First-principles data

Formula & Symmetry & Case & Theory & Remark & Magnetic moment per atom [Bohr magnetons per atom] \\
\hline
rhombohedral yttrium bismuth iron oxide (YBi2FeO6) & R3 & fixed LaBi2FeO6 cell & PBE0 & - & 0.50 \\
cubic cobalt thallium nitride (Co3TlN) & Pm-3m & AFM, alternating (111) planes & PBEsol & - & 0.00 \\
orthorhombic indium iron oxide (InFeO2) & Fddd & - & r2SCAN & - & 0.00 \\
SnCrMoSe6 & P3m1 & - & rev-vdW-DF2 & - & 0.25 \\
cubic nickel oxide & - & - & rVV10 & not the ground state & 0.93 \\
hexagonal manganese gallium aluminum oxide (Mn2GaAlO5) & P6_3/mmc & - & PBE+U & - & 0.00 \\
K2MgCrF6 & I4/mmm & at 2.5 GPa & r2SCAN & - & 0.40 \\
tetragonal lithium indium iron oxide (Li2InFeO4) & I-4m2 & [100]–[001] shear strain: +1.2% & LDA & - & 0.33 \\